First-principles data

At the PBE level, Cs4Sn3PbI12 (I4/m) shows a calculated energy band gap of 0.86 eV.